We ran r2SCAN+rVV10 on rescaled rev-vdW-DF2 geometries on Ti_Ta in Al₃Ta(110) (Al-terminated, site depth 4.0 Å) (remark: the same calculation in rev-vdW-DF2 missed its lab check on pure metals) and found that its substitutional energy of Ti at the Ta site (μ_Ti and μ_Ta from the pure solids) is -0.25 eV.
We ran BEEF-vdW on rescaled rev-vdW-DF2 geometries on Al(111) with one top-layer Al atom replaced by Ag (remark: the same calculation in rev-vdW-DF2 missed its lab check on pure metals) and found that its substitutional energy of Ag at the Al site (μ_Ag and μ_Al from the pure solids) is -0.07 eV and its ΔE_seg (this site minus the equivalent site at 4.7 Å depth) is -0.35 eV.
We ran PBEsol on r2SCAN geometries on V on Ta's site in amorphous Ta36Si14N50 (mean over sites) (remark: not checked against measurements; a learned potential made the glass; only 1 site gave a value) and found that its site-substitution energy against elemental bulk V and Ta is -0.15 eV.
We ran r2SCAN+rVV10 on rescaled rev-vdW-DF2 geometries on one rhodium atom incorporated on the scandium sublattice of Al₃Sc at 4.9 Å below the Al/Sc-terminated (111) face (remark: the same calculation in rev-vdW-DF2 missed its lab check on pure metals) and found that its substitutional energy of Rh at the Sc site (μ_Rh and μ_Sc from the pure solids) is 1.12 eV.
When one fluorine atom incorporated substitutionally on the silicon sublattice of TiSi₂ (C54 phase) 0.5 Å below the Si/Ti-terminated (131) surface (a < b < c setting) is calculated with rev-vdW-DF2 (remark: this method missed its lab check on pure metals; metastable, as the impurity lies over 1 eV lower away from the site), the substitutional formation energy E_f (μ_F from gaseous HF minus 1/2 H₂, μ_Si from bulk solid Si) is 0.60 eV and the ΔE_seg (this site minus the equivalent site at 4.6 Å depth) is -1.29 eV.
When a single F dopant replacing a host atom 5.2 Å under the Mo(111) surface (relaxed F position: off-site) is calculated with RPBE on rescaled rev-vdW-DF2 geometries (remark: the same calculation in rev-vdW-DF2 missed its lab check on pure metals), the substitutional formation energy E_f (μ_F from gaseous HF minus 1/2 H₂, μ_Mo from bulk solid Mo) is 4.14 eV.
When Ga in place of one Pd atom in the top plane of the Pd(111) surface is calculated with RPBE on rescaled rev-vdW-DF2 geometries (remark: the same calculation in rev-vdW-DF2 missed its lab check on pure metals), the energy change on replacing one palladium atom with gallium drawn from gaseous GaH₃ less 3/2 H₂, the removed atom going to solid palladium is -3.26 eV and the ΔE_seg (this site minus the equivalent site at 4.5 Å depth) is -0.04 eV.
When Ni_Mo in Mo₃Si(110) (Si-terminated, site depth 1.5 Å) is calculated with RPBE on rescaled rev-vdW-DF2 geometries (remark: the same calculation in rev-vdW-DF2 missed its lab check on pure metals), the formation energy of substitutional Ni with respect to elemental solid Mo and ferromagnetic bulk Ni is 1.00 eV and the ΔE_seg (this site minus the equivalent site at 4.1 Å depth) is -0.09 eV.
When one carbon atom incorporated on the nickel sublattice of NiAl at 2.1 Å below the Al/Ni-terminated (110) face (relaxed C position: off-site) is calculated with rev-vdW-DF2 (remark: this method missed its lab check on pure metals; metastable, as the impurity lies over 1 eV lower away from the site), the substitutional defect formation energy E_f (μ_C from gas-phase CH₄ minus 2 H₂, μ_Ni from the ferromagnetic elemental solid) is 4.40 eV and the ΔE_seg (this site minus the equivalent site at 4.2 Å depth) is -0.08 eV.
We ran RPBE on rescaled rev-vdW-DF2 geometries on a single Cu dopant replacing a host atom 4.6 Å under the Nb(110) surface (remark: the same calculation in rev-vdW-DF2 missed its lab check on pure metals) and found that its substitutional energy of Cu at the Nb site (μ_Cu and μ_Nb from the pure solids) is 0.38 eV.
We ran rev-vdW-DF2 on Cu_Zr in ZrSi₂(021) (Si-terminated, site depth 1.1 Å) (axes c < a < b) (remark: this method missed its lab check on pure metals) and found that its substitutional energy of Cu at the Zr site (μ_Cu and μ_Zr from the pure solids) is 3.05 eV and its ΔE_seg (this site minus the equivalent site at 4.6 Å depth) is -0.83 eV.
When substitutional C at a top-layer Si site of the Si-terminated TaSi₂(101̄2) surface is calculated with RPBE on rescaled rev-vdW-DF2 geometries (remark: the same calculation in rev-vdW-DF2 missed its lab check on pure metals), the ΔE_sub for C replacing Si, with μ(C) = E(CH₄, gas) − 2 E(H₂, gas) and μ(Si) = E(solid Si) per atom is 3.53 eV and the ΔE_seg (this site minus the equivalent site at 4.2 Å depth) is -1.04 eV.
When Ta_Mo defect at a depth of 2.3 Å in Mo/Si-terminated tetragonal MoSi₂(110) is calculated with BEEF-vdW on rescaled rev-vdW-DF2 geometries (remark: the same calculation in rev-vdW-DF2 missed its lab check on pure metals), the substitutional energy of Ta at the Mo site (μ_Ta and μ_Mo from the pure solids) is 0.46 eV and the ΔE_seg (this site minus the equivalent site at 4.6 Å depth) is 0.00 eV.
We ran BEEF-vdW on rescaled rev-vdW-DF2 geometries on Si in place of one Ru atom 2.1 Å below the Ru(0001) surface (remark: the same calculation in rev-vdW-DF2 missed its lab check on pure metals) and found that its substitutional energy of Si at the Ru site (μ_Si and μ_Ru from the pure solids) is -0.68 eV and its ΔE_seg (this site minus the equivalent site at 4.2 Å depth) is -0.32 eV.
We ran r2SCAN+rVV10 on rescaled rev-vdW-DF2 geometries on the Al_Ru defect 4.2 Å beneath the CsCl-type RuSi(110) surface with mixed Ru/Si termination (remark: the same calculation in rev-vdW-DF2 missed its lab check on pure metals) and found that its substitutional energy of Al at the Ru site (μ_Al and μ_Ru from the pure solids) is 2.58 eV.
When Ni in place of one Ir atom 4.4 Å below the Al/Ir-terminated IrAl(110) surface is calculated with BEEF-vdW on rescaled rev-vdW-DF2 geometries (remark: the same calculation in rev-vdW-DF2 missed its lab check on pure metals), the formation energy of substitutional Ni with respect to elemental solid Ir and ferromagnetic bulk Ni is 0.76 eV.
When As in place of one Al atom 2.7 Å below the Al-terminated γ-TiAl(110) surface (indices of the four-atom cell) is calculated with RPBE on rescaled rev-vdW-DF2 geometries (remark: the same calculation in rev-vdW-DF2 missed its lab check on pure metals), the energy change on replacing one aluminum atom with arsenic drawn from gaseous AsH₃ less 3/2 H₂, the removed atom going to solid aluminum is -0.43 eV and the ΔE_seg (this site minus the equivalent site at 5.5 Å depth) is 0.07 eV.
When F_Si in ScSi(010) (Sc-terminated, site depth 5.4 Å) (axes c < a < b, F relaxes off the site) is calculated with rev-vdW-DF2 (remark: this method missed its lab check on pure metals), the substitutional formation energy E_f (μ_F from gaseous HF minus 1/2 H₂, μ_Si from bulk solid Si) is 0.31 eV.
When O_Nb in NbSi₂(101̄2) (Si-terminated, site depth 0.7 Å) (relaxed O position: off-site) is calculated with RPBE on rescaled rev-vdW-DF2 geometries (remark: the same calculation in rev-vdW-DF2 missed its lab check on pure metals; a host atom moved far off its site; metastable, as the impurity lies lower away from the site), the O-for-Nb substitutional energy with μ(O) = E(H₂O, gas) − E(H₂, gas) and μ(Nb) = E(solid Nb) per atom is 2.18 eV and the ΔE_seg (this site minus the equivalent site at 4.1 Å depth) is -2.32 eV.
When Mg in place of one Ir atom in the top plane of the stepped Ir(211) surface is calculated with rev-vdW-DF2 (remark: this method missed its lab check on pure metals), the substitutional energy of Mg at the Ir site (μ_Mg and μ_Ir from the pure solids) is -2.04 eV and the ΔE_seg (this site minus the equivalent site at 4.6 Å depth) is -1.53 eV.
When Ir on Ta's site in amorphous Ni50Ta50 (mean over sites) is calculated with RPBE on r2SCAN geometries (remark: not checked against measurements; a learned potential made the glass; only 2 sites gave a value), the site-substitution energy against elemental bulk Ir and Ta is -1.05 eV.
When the Ge_W defect 3.1 Å beneath the Si-terminated surface of tetragonal WSi₂(112) is calculated with BEEF-vdW on rescaled rev-vdW-DF2 geometries (remark: the same calculation in rev-vdW-DF2 missed its lab check on pure metals; metastable, as a structure with a displaced host atom lies lower), the substitutional energy of Ge at the W site (μ_Ge and μ_W from the pure solids) is 3.47 eV and the ΔE_seg (this site minus the equivalent site at 5.1 Å depth) is -0.64 eV.
We ran RPBE on r2SCAN geometries on sodium in place of an tantalum atom in amorphous Ta₅₀Si₂₀N₃₀ (averaged over the different sites) (remark: not checked against measurements; a learned potential made the glass) and found that its site-substitution energy against elemental bulk Na and Ta is 1.75 eV.
We ran r2SCAN+rVV10 on rescaled rev-vdW-DF2 geometries on one oxygen atom incorporated in MnP-type RhSi at the silicon lattice site 4.2 Å below the (011) surface terminated by silicon (lattice parameters b < a < c, O moves off the lattice site on relaxation) (remark: the same calculation in rev-vdW-DF2 missed its lab check on pure metals) and found that its O-for-Si substitutional energy with μ(O) = E(H₂O, gas) − E(H₂, gas) and μ(Si) = E(solid Si) per atom is 3.94 eV.